DFT results

Crystal & System & Theory & Remark & ΔG(lower → upper point) at T = 25 °C using the barrier-determining pair from ωB97M-V [kJ/mol] \\
\hline
aqueous Si-N bond-breaking etch reaction between two HF molecules and the Si(NHSiH$_3$)$_2$(OH)-NHSiH$_3$ cluster model of SiN_x & associative route in 1 M pre-associated etchant with 3 extra explicit solvent waters & B3LYP-D4/C-PCM & this method missed its lab check; ωB97M-V's Si-N barriers are far below those from measured etch rates & 45.3 \\
wet-chemical oxidation of SiGe by aqueous peracetic acid as modeled at the Ge-H bond of the Ge(SiH$_3$)$_3$-H cluster & single-step oxidation in 1 M etchant, 3 extra water molecules treated explicitly & B3LYP-D4/C-PCM & this method missed its lab check; B3LYP-D4 and ωB97M-V disagree, so the saddle may be misplaced; ωB97M-V's barriers for Ge and SiGe are far above those from measured etch rates & 89.0 \\
the aqueous cleavage of the Si-O bond of Si(OH)-O at a corner of the cage Si4O6, whose other corners bear H (a cluster model of SiO2) by F⁻ & 3 further explicit waters, etchant at 1 mol/L, associative path & B3LYP-D4/C-PCM & this method missed its lab check & 31.6 \\
aqueous cleavage of the Si-O bond of SiF2-O in the ring SiF2O(SiH2O)4 (a cluster model of SiO2) by HF2⁻ & with 3 extra explicit water molecules and 1 M etchant, via an associative route & B3LYP-D4/C-PCM & this method missed its lab check & 35.7 \\
the aqueous cleavage of the Si-H bond of Si(SiH3)(NH2)(OH)-H (a cluster model of silicon with nitrogen) by HF & 3 further explicit waters, etchant at 1 mol/L, associative path & B3LYP-D4/C-PCM & this method missed its lab check; probably overstates the barrier, as another protonated group would leave first & 108.8 \\
oxidation of the Si-Si linkage in Si(SiH$_3$)$_2$(OH)-SiH$_3$ (a molecular model of silicon) in aqueous media with H$_2$O$_2$ as the oxidant & explicit solvation by 2 extra waters, 1 molar etchant, oxidation in more than one elementary step & B3LYP-D4/C-PCM & this method missed its lab check & 102.4 \\
aqueous Si(OH)$_3$-NHCH$_3$ + H$_3$PO$_4$ reaction (Si–N cleavage, SiCN cluster model) & with 3 extra explicit water molecules and 1 M etchant, via an associative route & B3LYP-D4/C-PCM & this method missed its lab check; ωB97M-V's Si-N barriers are far below those from measured etch rates & 21.9 \\
aqueous cleavage of the Si-O bond of Si(OH)2-O in the ring Si(OH)2O(SiH2O)3 (a cluster model of SiO2) by OH⁻ & with 3 extra explicit water molecules and 1 M etchant, via an associative route & B3LYP-D4/C-PCM & this method missed its lab check & 78.9 \\
the aqueous cleavage of the Si-O bond of Si(OSiH3)2(CH3)-OSiH3 (a cluster model of a low-k organosilicate) by water (helped by HF) & 3 further explicit waters, etchant at 1 mol/L, direct path with no adduct & B3LYP-D4/C-PCM & this method missed its lab check & 109.2 \\
H$_3$PO$_4$-promoted Si–O hydrolysis in water of Si(CH$_3$)$_3$-OSiH$_3$ (a cluster model of low-k organosilicate glass) & 3 extra explicit H2O, [etchant] = 1 M, direct route, no adduct & B3LYP-D4/C-PCM & this method missed its lab check & 106.1 \\
aqueous-phase rupture of the Si–O linkage in Si(OH)$_2$F-OSi(OH)$_3$, a cluster mimicking SiO$_2$, by HF$_2$⁻ in the presence of NH$_4$⁺ & associative route in 1 M pre-associated etchant with 3 extra explicit solvent waters & B3LYP-D4/C-PCM & this method missed its lab check & 42.3 \\
Ge–Si bond oxidation reaction between Ge(SiH$_3$)(OH)$_2$-SiH$_3$ (cluster representation of SiGe) and the aqueous H$_2$O$_2$/HF system & 3 additional explicit water molecules, 1 M preassociated etchant, stepwise oxidation & B3LYP-D4/C-PCM & this method missed its lab check; ωB97M-V's barriers for Ge and SiGe are far above those from measured etch rates & 61.4 \\